A copper interstitial in Ge-I (q = +1) was studied in r²SCAN, where its nearest-neighbor Cu–Ge distance (6 Ge atoms) equals 2.46 Å.